Compound, Functional, Remark, Result
"F-43m AlP(110) on Pm-3m SrTiO3(100), fit 4", r2SCAN+rVV10 with HSE06 band edges, -, valence band offset ΔEv (positive if lower in SrTiO3) 2.58 eV; conduction band offset ΔEc (positive if lower in SrTiO3) 1.51 eV
P4_2/mnm CrO2(101)/Fm-3m Cu(111) junction, r2SCAN+rVV10, -, interface separation energy 1.94 J m⁻²; smallest cross-interface atomic separation 1.95 Å; contact potential difference Φ(CrO2) − Φ(Cu) 0.971 eV
Im-3m Nb(110) contact on P6_3mc AlN(10-10), r2SCAN+rVV10 with HSE06 band edges, this method failed a lab check: a barrier's change between two metals on one substrate, φBn 2.54 eV; φBp 3.11 eV
"film of R3m MoS2(0001) on F-43m GaAs(111)A, fit 3", r2SCAN+rVV10 with HSE06 band edges, -, valence band offset ΔEv (positive if lower in GaAs) -0.694 eV; conduction band offset ΔEc (positive if lower in GaAs) -0.589 eV
a-Ta0.8La0.2O2.3/4H-SiC, DFT (r2SCAN), a learned potential made the glass, insulator mass density ρ 6.93 g/cm^3; insulator's high-frequency relative permittivity ε∞ 4.00
Cmcm CaAg(111) on Fm-3m CaO(100), r2SCAN+rVV10, this method failed a lab check: work of separation, interface separation energy 0.573 J m⁻²
P4/mbm V3B2(110) on Pnma NdRhO3(001), r2SCAN+rVV10 with HSE06 band edges, this method failed a lab check: a barrier's change between two metals on one substrate; 4f levels left out, φBn 0.872 eV; φBp 1.39 eV
Pm-3m CuAu3(100) on Fm-3m MnSe(100), r2SCAN+rVV10, -, smallest cross-interface atomic separation 2.55 Å; interface dipole 0.926 eV
Fm-3m Ag(110) on I41/amd ThCl4(101), r2SCAN+rVV10, this method failed a lab check: work of separation, interface separation energy 0.397 J m⁻²
Fm-3m Al(111) on P-3m1 Ge2Sb2Te5(0001), r2SCAN+rVV10, this method failed a lab check: work of separation, interface separation energy 0.525 J m⁻²
I-4 Ni3P(110)/Fm-3m Au(100) junction, r2SCAN+rVV10, -, interface separation energy 2.55 J m⁻²; smallest cross-interface atomic separation 2.55 Å; contact potential difference Φ(Ni3P) − Φ(Au) -0.328 eV
R3m BaTiO3(11-20) on Fd-3m Ge(110), r2SCAN+rVV10, -, interface separation energy 1.17 J m⁻²; smallest cross-interface atomic separation 1.90 Å; interface dipole -1.41 eV
"I4_1/amd Mo2N(001)/I4_1/amd Mg2NF(001) junction, fit 2", r2SCAN+rVV10, this method failed a lab check: work of separation, interface separation energy 1.01 J m⁻²
MAX-phase V2GaC, DFT (r2SCAN), -, net magnetization 0.00 μB/atom
film of R-3m NaRhO2(0001) on P-3m1 SnS2(0001), r2SCAN+rVV10 with HSE06 band edges, -, valence band offset ΔEv (positive if lower in SnS2) 0.874 eV; conduction band offset ΔEc (positive if lower in SnS2) 1.84 eV
monolayer CH stacked on monolayer GaGeTe, r2SCAN+rVV10 with HSE06 band edges, -, conduction band offset ΔEc (positive if lower in GaGeTe) 2.64 eV